{"compound": "ScInO3", "space_group": "R3c", "method": "PBEsol", "energy of mixing from In2O3 and Sc2O3 in the R-3c structure [meV/atom]": 22.84}